First-principles data

Hf<sub>3</sub>ZrC<sub>2</sub>Sn<sub>2</sub>(11-20) surface [P3m1], 8.3 Å film
functional: HISS
computed band gap: 0.00 eV

Hg<sub>2</sub>Rb<sub>4</sub>O [C2/m]
functional: hybrid DFT (HSE06)
computed band gap: 0.00 eV

ZnAuNi<sub>2</sub>, (100) surface slab, about 8 Å thick (on the ordered crystal's own axes), with Pt for the outermost Au
functional: hybrid DFT (HSE06)
computed band gap: 0.00 eV

ordered Mg<sub>0.8</sub>Zn<sub>0.2</sub>Cu(110) surface [P4/mmm], 8.7 Å film
functional: HSEsol
computed band gap: 0.00 eV

La<sub>3</sub>Si<sub>2</sub>C<sub>2</sub> [I4/mmm]
functional: DFT (PBEsol)
computed band gap: 0.00 eV

LuMoN3 [R3c]
functional: DFT-LDA
computed band gap: 1.36 eV

K2HOBr [P21/m], (100) surface, 19.0 Å film
functional: SG4
computed band gap: 3.37 eV

ScNaS<sub>2</sub>(11-20) surface [R-3m], 3.7 Å film
functional: HISS
computed band gap: 4.39 eV

CaCs<sub>2</sub>Cl<sub>2</sub>I<sub>2</sub>(100) surface [I4/mmm], 10.8 Å film
functional: hybrid DFT (HSE06)
computed band gap: 4.75 eV

NbPt6Ni2, (100) film, about 11 Å thick (on the ordered crystal's own axes), with Pd for the outermost Pt
functional: hybrid DFT (HSE06)
computed band gap: 0.00 eV

YBiO4 [P2/c]
functional: hybrid DFT (HSE06)
remark: doubtful: this method may have relaxed the cell to another structure than the given one
computed band gap: 2.51 eV

PdNbTa(100) surface [P4/nmm], 4.9 Å film
functional: WC
computed band gap: 0.00 eV

ThNI [P4/nmm], atomically thin sheet, 3 layers
functional: r2SCAN+D3(BJ)
computed band gap: 3.09 eV

CrPd8 [I4/mmm]
functional: PBEsol+DMFT
remark: not the ground state
computed band gap: 0.00 eV

MgCa<sub>5</sub>S<sub>6</sub>(010) surface [C2/m], 5.9 Å film
functional: DFT (PBEsol)
computed band gap: 1.55 eV

ZnBa, (110) surface slab, about 11 Å thick
functional: MS-PBEl
computed band gap: 0.00 eV

PdCa<sub>3</sub>, (010) surface slab, about 10 Å thick, with Ba for the outermost Ca
functional: DFT (PBEsol)
computed band gap: 0.00 eV

AgV<sub>4</sub>Te<sub>8</sub>(001) surface [F-43m], 16.3 Å film
functional: PBEsol+DMFT
computed band gap: 0.00 eV

AuCuSn3 [P-1], (110) surface, 7.6 Å film
functional: HSEsol
computed band gap: 0.00 eV

Ni<sub>5</sub>PdSe<sub>8</sub> [F-43m]
functional: DFT (PBEsol)
computed band gap: 0.00 eV

Sn<sub>2</sub>V(0001) surface [P6<sub>4</sub>22], 9.7 Å film
functional: PBEsol+DMFT
computed band gap: 0.00 eV

CdMg<sub>2</sub>S<sub>2</sub>Se(010) surface [Cmc2<sub>1</sub>], 7.1 Å film
functional: HISS
computed band gap: 3.94 eV

Ru<sub>5</sub>NbTa<sub>2</sub>Ti<sub>2</sub> [P4/mmm]
functional: HISS
computed band gap: 0.00 eV

CaAuInGa [C2/m]
functional: BEEF-vdW
computed band gap: 0.00 eV